First-principles data

freestanding ZrO₂ membrane with (112) faces and 8 cation layers, derived from the tetragonal P42/nmc polymorph, O exchanged for NH on both surfaces at 1 per 37 Å² each, indexed to lattice parameters 3.6, 3.6 and 5.2 Å
functional: HSE06 on r2SCAN+rVV10 geometries
remark: not checked against measurements; the bare film is only metastable
energy change from the bare film (per O replaced by NH, taking up NH3 and giving off H2O, negative if favorable): 0.872 eV

a free-standing (110) film of 6 cation layers cut from tetragonal (P42/nmc) Hf0.5Zr0.5O2, indexed on a 3.6 × 3.6 × 5.2 Å cell, Hf and Zr in alternate planes, with 1 NH3 taken up on each face per 26 Å² cell
functional: LDA on r2SCAN+rVV10 geometries
remark: not checked against measurements; the bare film is only metastable; it may have no barrier to the lower form; only metastable
energy change from the bare film (per NH3 taken up, negative if favorable): -1.802 eV

freestanding HfO₂ membrane with (011) faces and 8 cation layers, derived from the polar oIII polymorph (Pca2_1), polarization along c, NH₃ adsorbed on both sides, 1 per side per 37 Å² surface cell
functional: LDA on r2SCAN+rVV10 geometries
remark: not checked against measurements; includes the effect of the field from its faces' net charge; the bare film is only metastable; it may have no barrier to the lower form; only metastable
energy change from the bare film (per NH3 taken up, negative if favorable): -1.632 eV